Computed values

Compound & Case & Theory & Remark & Result \\
\hline
OH⁻ attack on the germanium model cluster Ge(GeH$_3$)$_2$(OH)-H in water with cleavage of the Ge–H bond & associative attack at 1 molar etchant, with 3 more water molecules included explicitly & PBE0-D3(BJ)/SMD//B3LYP-D4 & this method missed its lab check; no saddle was found, so a constrained structure stands in for it & relative free energy of TS2 at 25 °C (Ge-H cleavage, separated reactants taken as zero) 100.0 kJ/mol \\
aqueous Si–H oxidation of Si(OH)$_3$-H with HO$_2$⁻ as the oxidizing agent & 3 extra explicit H2O, [etchant] = 1 M, multistep oxidation pathway & ωB97M-V/SMD//B3LYP-D4 & this method missed its lab check; probably too high, as this functional overestimates saddles with a long O-O bond & Gibbs free energy of TS2 (H–O formation, Si–H and O–O cleavage, H transfer) relative to the separated reactants at 25 °C 55.7 kJ/mol \\
wet-etch step in which aqueous H$_3$O⁺ hydrolyzes the Si-C bond of a Si(OH)$_3$-CH$_2$SiH$_3$ cluster representing SiC or SiCO & 1 further explicit water, etchant at 1 mol/L, dissociative path & ωB97M-V/C-PCM//B3LYP-D4 & this method missed its lab check; no saddle was found, so a constrained structure stands in for it; with so few waters the separated reactants lie too high, so the etchant seems too reactive & Gibbs energy of the second transition state relative to the separated reactants (Si-C breaks, 25 °C) 128.0 kJ/mol; relative Gibbs energy of the third transition state (Si-O bond formation, 25 °C, separated reactants = 0) 98.3 kJ/mol \\
Si-N acid hydrolysis step in wet etching of H-rich nitride or polysilazane by aqueous H$_3$O⁺ (cluster model SiH$_2$(NH$_2$)-NHSiH$_3$) & associative attack at 1 molar etchant, with 3 more water molecules included explicitly & LC-ωPBE-D3(BJ)/SMD//B3LYP-D4 & this method missed its lab check; in ωB97M-V/SMD it lies below a neighboring minimum, so is no barrier from that side & Gibbs free energy change from the isolated reactants to the second transition state (hydrogen transfer) at 25 °C -14.9 kJ/mol \\
the aqueous cleavage of the Ge-O bond of GeH2(GeH3)-OH (a cluster model of germanium) by H3PO4 & 3 further explicit waters, etchant at 1 mol/L, associative path & LC-ωPBE-D3(BJ)/SMD//B3LYP-D4 & this method missed its lab check; no saddle was found, so a constrained structure stands in for it & relative free energy of TS2 at 25 °C (Ge-O cleavage, separated reactants taken as zero) 16.6 kJ/mol \\
aqueous cleavage of the Si-O bond of Si(CH2Cl)(OH)2-OSiH3 (a cluster model of a low-k film or a silane's monolayer) by HF with H3O⁺ & 1 M pre-complexed etchant, +3 explicit H2O, associative route & PBE0-D3(BJ)/SMD//B3LYP-D4 & this method missed its lab check; in ωB97M-V/SMD it lies below a neighboring minimum, so is no barrier from that side & Gibbs free energy change from the isolated reactants to the second transition state (hydrogen transfer) at 25 °C 47.1 kJ/mol \\
aqueous-phase HCl attack that cleaves the Ga–O bond of the Ga-silicate model cluster Ga(OH)$_2$(H$_2$O)-OSi(OH)$_3$ & 1 M pre-complexed etchant, +3 explicit H2O, new metal-ligand bond forms first & r2SCAN-D4/SMD//B3LYP-D4 & this method missed its lab check; in ωB97M-V/SMD it lies below a neighboring minimum, so is no barrier from that side; includes the metal's uptake of water; the metal may hold too few waters; forms with a further bridge, which can be much lower, were left out & Gibbs free energy change from the isolated reactants to the second transition state (hydrogen transfer) at 25 °C -34.8 kJ/mol \\
aqueous SiH$_2$F-GeH$_3$ + F⁻ reaction (Si–Ge cleavage, SiGe cluster model) & associative attack at 1 molar etchant, with 3 more water molecules included explicitly & PBE0-D3(BJ)/SMD//B3LYP-D4 & this method missed its lab check; in ωB97M-V/SMD it lies below a neighboring minimum, so is no barrier from that side & G$_{rel}$(TS2) at 25 °C (Si–O bond making, isolated reactants = 0) 47.6 kJ/mol \\
Si–Si bond rupture on H₂O attack in aqueous medium (silicon represented by the cluster SiH$_2$(OH)–SiF$_3$) & neat H₂O, associative path, 3 added explicit H₂O & ωB97M-V/C-PCM//B3LYP-D4 & this method missed its lab check; in ωB97M-V/SMD it lies below a neighboring minimum, so is no barrier from that side & Gibbs free energy change from the isolated reactants to the second transition state (hydrogen transfer) at 25 °C 48.0 kJ/mol; Gibbs energy of the third transition state relative to the separated reactants (Si-Si breaks, 25 °C) 57.6 kJ/mol; ΔG‡ of TS4 measured from the separated reactants at 25 °C (step with 2 H transfers) 29.8 kJ/mol \\
Si–Si bond-breaking reaction between HF$_2$⁻ and Si(GeH$_3$)(SiH$_3$)(OH)-SiH$_3$, a cluster model for SiGe, in water & associative attack at 1 molar etchant, with 3 more water molecules included explicitly & ωB97M-V/C-PCM//B3LYP-D4 & this method missed its lab check; no saddle was found, so a constrained structure stands in for it & Gibbs energy change from the separated reactants to transition state 2 (Si–Si bond scission) at 25 °C 70.0 kJ/mol \\
breaking of the In-P bond in a cluster model of InP, In(OH)$_2$(H$_2$O)-PH$_2$, on reaction with HF in the aqueous phase & 3 additional explicit H₂O, etchant at 1 mol L⁻¹, path starting with binding of the new group at the metal center & PBE0-D3(BJ)/SMD//B3LYP-D4 & this method missed its lab check; no saddle was found, so a constrained structure stands in for it; includes the metal's uptake of water; the metal may hold too few waters & G$_{rel}$(TS2) at 25 °C (In–F bond making, isolated reactants = 0) 44.1 kJ/mol \\
the aqueous cleavage of the Si-N bond of Si(NHSiH3)2F-NHSiH3 (a cluster model of silicon nitride) by NH2O⁻ & 3 further explicit waters, etchant at 1 mol/L, associative path & LC-ωPBE-D3(BJ)/SMD//B3LYP-D4 & this method missed its lab check; in ωB97M-V/SMD it lies below a neighboring minimum, so is no barrier from that side & Gibbs free energy change from the isolated reactants to the second transition state (hydrogen transfer) at 25 °C 25.5 kJ/mol \\